First-principles data

[r2SCAN] Li₆Pt₂Sn in #166: crystal density = 6.93 g cm⁻³, formation energy ΔEcp relative to the most competing phases = 9 meV/atom, cohesive energy per atom = 3.21 eV/atom, N(EF) = 0.19 per eV per atom
[r2SCAN] MnPb₈O in #8: crystal density = 10.50 g cm⁻³, formation energy ΔEcp relative to the most competing phases = 48 meV/atom, cohesive energy per atom = 3.19 eV/atom, N(EF) = 0.42 per eV per atom
[r2SCAN+rVV10] LaScOS₂ in #11: crystal density = 4.26 g cm⁻³, formation energy ΔEcp relative to the most competing phases = 20 meV/atom, cohesive energy per atom = 6.44 eV/atom
[r2SCAN+U] Na₂NiRuO₆ in #14: crystal density = 4.73 g cm⁻³
[r2SCAN] HoGa₃ in #166: crystal density = 8.31 g cm⁻³, formation energy ΔEcp relative to the most competing phases = 12 meV/atom, N(EF) = 0.33 per eV per atom [measured: HoGa3 (δ, β-PuAl3 type, P63/mmc): density 8.26 g/cm³ (X-ray diffraction)]
[r2SCAN] Ca₃Fe₂O₅Cl₂ in #139: crystal density = 3.69 g cm⁻³, formation energy ΔEcp relative to the most competing phases = 14 meV/atom, cohesive energy per atom = 5.19 eV/atom
[PBE] ReO₃ in #182: crystal density = 8.37 g cm⁻³, formation energy ΔEcp relative to the most competing phases = 111 meV/atom, cohesive energy per atom = 5.86 eV/atom, N(EF) = 0.21 per eV per atom [measured: ReO3 (D0_9, Pm-3m): density 7.38 g/cm³]
[r2SCAN] RhZn2 in Pnma: crystal density = 9.57 g cm⁻³, formation energy ΔEcp relative to the most competing phases = 9 meV/atom, cohesive energy per atom = 3.21 eV/atom, N(EF) = 0.32 per eV per atom